DFT results

At the SevenNet-l3i5 (machine-learned potential) level, tetragonal NiRh2Ti in P4/mmm shows a volume of 13.7 Å³ per atom.